Calculated properties

## Pb diffusion along the Σ11 [1-10] symmetric tilt boundary with a (113) boundary plane in fcc Rh
RPBE results
remark: the same calculation in r2SCAN missed its lab check
Arrhenius activation energy for diffusion along [1-10], including any point-defect formation term: 2.21 eV
Arrhenius activation energy for diffusion along [33-2], including any point-defect formation term: 2.82 eV
activation energy difference relative to bulk diffusion, along the easiest direction: -0.79 eV
Qgb − Qv + E_seg (minimum over directions, E_seg < 0 for segregation): -1.25 eV

## AlN(0001) with 75% OH and 25% H2O on the top-layer Al sites, surface O atom (bonded to H and Al, and to Mo of the adsorbate; donating an H bond to O; 0.1 Å above the adsorbate-free surface's top heavy atom) beside intact adsorbed MoO2Cl2, coverage 1.00 × 10¹⁴ cm⁻²
HSE06 ΔSCF on r2SCAN+rVV10 geometries results
remark: its lab check passed, but had no case like this; the slab has an unscreened polarization field; the surface is metastable, as it has a lower form; the slab's own field lowers the top's lines by roughly 0.55 eV against the substrate's
O 1s core-level binding energy (CLBE, from the surface's pre-adsorption vacuum level, aligned to one measured peak): 536.43 eV

## bare monoclinic ZrO2(-111), Cl atom (bonded to Mo; Cl-Mo 2.29 Å) of intact adsorbed MoOCl4, coverage 0.75 per nm²
r2SCAN on r2SCAN+rVV10 geometries results
remark: partly dissociated, with a bond stretched by over 18%
ground-state partial charge on Cl from Bader analysis: -0.44 e

## breaking of the germanium–germanium bond in Ge(GeH3)3-GeH3 (a molecular model of germanium) by the HF2⁻ anion with the NH4⁺ cation in water, direct mechanism with no adduct intermediate, 3 additional explicit waters, preformed etchant complex at 1 mol/L
r2SCAN-D4/SMD//B3LYP-D4 results
remark: this method missed its lab check; ωB97M-V's barriers for Ge and SiGe are far above those from measured etch rates
ΔG‡(25 °C, largest rise from reactants or any earlier minimum): 168.4 kJ/mol
per-bond log10 TST rate (rate in s⁻¹) for 1 M preassociated etchant at T = 25 °C: -16.7